vacant N site near the boundary between Al2O3 and Al0.25Ga0.75N(0001), interface 1 (Al2O3 on Ga-polar Al0.25Ga0.75N(0001)), 1.5 Å into the Al0.25Ga0.75N | HISS (remark: one site in one model; shallow levels aren't counted; the defect moves or rebonds away from this site; a lower state of another sort isn't counted) | q(E_F = E_VBM), Al0.25Ga0.75N 3 e | lowest-energy charge state with the Fermi level at the Al0.25Ga0.75N CBM -1 e
•N≡Ga3 dangling bond with an added Cl, near the interface of Si3N4 on polar-face Al0.25Ga0.75N, interface 2 (Si3N4 on N-polar Al0.25Ga0.75N(000-1)), 1.0 Å into the Al0.25Ga0.75N | HSE06 (remark: one site in one model; shallow levels aren't counted; a lower structure may be missing; the passivant also bonds to other atoms; the passivant doesn't stay bonded at the defect; the defect moves or rebonds away from this site) | q(E_F = E_VBM), Al0.25Ga0.75N 2 e | lowest-energy charge state with the Fermi level at the Al0.25Ga0.75N CBM -2 e